We ran LAK on r2SCAN geometries on an H atom (neighbours Zn at 1.66 Å (which has 3 O), Zn at 1.82 Å (3 O), Zn at 2.21 Å (3 O); nearest O at 2.81 and 2.91 Å) at an O vacancy holding one H (charge +1; as H on metal; the missing O was bonded to 4 Zn; nearest metals Zn at 1.8 Å, Zn at 1.8 Å, Zn at 2.0 Å, Zn at 2.4 Å and Zn at 3.1 Å) in amorphous In-Zn-O with In:Zn = 1:2 (remark: such values missed their lab check, which had only other elements; a learned potential made the glass) and found that its quadrupole coupling C_Q of ²H is 0.054 MHz and its field-gradient asymmetry η is 0.41. We ran r²SCAN on an O atom (bonded to 3 Ga; 2.70 Å from the defect) at an O vacancy holding one H (charge +1; as H on metal; the missing O was bonded to 2 Ga and 1 Zn; nearest metals Ga at 1.8 Å, Zn at 2.1 Å, Ga at 2.7 Å, Ga at 3.6 Å and Ga at 3.6 Å) in amorphous Ga-Zn oxide (Ga:Zn = 2:1) (remark: such values missed their lab check; a learned potential made the glass) and found that its quadrupole coupling C_Q of ¹⁷O is 6.30 MHz and its field-gradient asymmetry η is 0.16. We ran ωB97M-V/SMD//B3LYP-D4 on the first intermediate in the aqueous cleavage of the Si-Sb bond of Si(OH)3-SbH2 (a cluster model of antimony-doped silicon) by water (3 further explicit waters, in pure water, associative path; at this point: adduct) and found that its Si-Sb Wiberg bond order (bond to the leaving group) is 0.90, its intrinsic atomic orbital charge on the central Si is 1.51 e and its intrinsic atomic orbital charge on the leaving Sb is 0.11 e. We ran DD-PBE0 on HSE06 geometries on Si_Ga–Li_Ga in β-gallium(III) oxide (space group #12) (charge 0, spin 1/2, on the Ga site with 4 O at a mean 1.84 Å and the Ga site with 4 O at a mean 1.84 Å, about C1 symmetry, nucleus: Ga with 4 O at 1.81 to 1.89 Å, 1.89 Å from the atom with the most spin) (remark: the isotropic part lacks core polarization) and found that its isotropic ⁶⁹Ga hyperfine coupling a is -82.8 MHz and its axial ⁶⁹Ga hyperfine coupling b (A∥ = a + 2b) is 1.42 MHz. When H_i–Mg_Al in AlN (aluminum nitride) (charge +1, spin 1/2, about Cs symmetry, nucleus: Mg with 4 N at 1.98 to 2.23 Å, part of the defect, 2.23 Å from the atom with the most spin) is calculated with HSE06 (remark: the isotropic part lacks core polarization), the isotropic ²⁵Mg hyperfine coupling a is 10.6 MHz and the axial ²⁵Mg hyperfine coupling b (A∥ = a + 2b) is -1.86 MHz. When the reaction I* + H* → HI(g) (recombinative desorption) at two neighbouring top atoms (Ge-I and Ge-H) on otherwise H-covered Ge(111) (1.25 nm² cell) is calculated with rev-vdW-DF2//r2SCAN+rVV10 (remark: not checked against measurements), the reaction energy (to the separated products) is 2.26 eV. When a supported 4-atom Au cluster on hydroxylated m-HfO2(-111) bearing 2.3 terminal and 2.3 bridging OH groups per square nanometre (energetically preferred flat adsorption geometry) is calculated with r2SCAN+rVV10, the shortest Au-Au distance within the cluster is 2.51 Å, the shortest distance to a surface O atom is 2.15 Å, the net Bader charge on the cluster is -0.22 e, the net Hirshfeld spin moment on the cluster is 0.0 μB and the adhesion energy against the free cluster frozen in this shape (positive if bound) is 4.19 eV. We ran harmonic transition-state theory on rev-vdW-DF2 on the reaction Al(CH3CH(CH2)CH3)3I* + Cu* → Al(CH3CH(CH2)CH3)2I* + Cu(CH3CH(CH2)CH3)* on Al/Cu-terminated θ-CuAl2(101) (remark: this method missed its lab check on barriers; a bond is so stretched that an adsorbate may be little more than its pieces) and found that its log10 of the backward rate constant in s⁻¹ (300 °C, per site at unit coverages) is 2.8. We ran optB86b-vdW on r2SCAN geometries on Be migration by the vacancy mechanism in HfN (space group Fm-3m) (on Hf's site, paired with a vacancy of Hf) (remark: not checked against measurements) and found that its solute-vacancy binding energy (positive if they attract) is 0.31 eV. When titanium diffusion by exchange with a vacancy in RuSi (ruthenium monosilicide) (space group #221) (substitutional on the Si site, paired with V_Si) is calculated with PBEsol on r2SCAN geometries (remark: the same calculation in r2SCAN missed its lab check), the activation energy of diffusion at a fixed vacancy concentration is 3.76 eV. We ran HSE06 on Mn_In in InP (indium phosphide) (total spin moment of 4 μB in the 0 charge state and 5 μB in the -1 charge state) (remark: depends on the cell's size) and found that its mass-weighted displacement ΔQ between the charge states (0/-1) is 1.20 amu^½ Å and its largest displacement of an atom between the charge states (0/-1) is 0.04 Å. We ran HSE06 on a •N≡Si2Ga dangling bond with an added F, near the interface of Si3N4 on polar-face Al0.25Ga0.75N (1.1 Å on the a-Si3N4 side of interface 1, Al0.25Ga0.75N(0001) metal face) (remark: one site in one model; a lower structure may be missing; the passivant doesn't stay bonded at the defect; the defect moves or rebonds away from this site; a nearby site is lower; a lower state of another sort isn't counted; this method missed its lab check) and found that its transition level above valence band of Al0.25Ga0.75N (0/-1) is 1.28 eV.